Calculated properties

L10 FeNi in P4/mmm, at 1.5 GPa
functional: WC
total magnetic moment per atom: 1.64 μ_B/atom
lab value: Fe0.5Ni0.5 (alloy, Fm-3m) at ambient pressure: saturation moment per atom 1.56 μB (single crystal, 300 K, disordered, volume magnetization)

YCo3Ga2 in P6/mmm
functional: PBE
total magnetic moment per atom: 0.17 μ_B/atom